First-principles data

| crystal | space group | case | functional | density of states within about 0.4 eV of the Fermi level [states/eV per atom] |
|---|---|---|---|---|
| Sn₄S₅Te₃ | Cm | neutral S vacancy (site 2 of 4), 24-atom cell | DFT (PBE) | 0.259 |
| HfZrC₂ (hafnium zirconium carbide) | R-3m | N substitutional on C, 1 in 14 | AM05 | 0.147 |
| Hf₃MoC₄ (hafnium molybdenum carbide) | R-3m | neutral C vacancy (next to 3 Hf and 3 Mo), 32-atom cell | DFT (PBEsol) | 0.246 |
| Ta₅NbN₆ (tantalum niobium nitride) | P-6 | neutral Ta vacancy (site 2 of 4), 36-atom cell | LAK | 0.181 |
| NbReSi (niobium rhenium silicide) | P31m | Al substitutional on Si (6-fold site), 1 in 9 | r2SCAN+SOC | 0.500 |
| SrGa2 | P6/mmm | neutral Ga vacancy, 24-atom cell | TPSS | 0.460 |
| WMoTe₄ (tungsten molybdenum telluride) | - | Bi substitutional on Mo in a sheet, 1 in 6 | r2SCAN+rVV10 | 0.291 |
| Si₂CGe | Pmm2 | B substitutional on Si (next to 2 Ge and 2 Si), 1 in 16 | r2SCAN meta-GGA | 0.107 |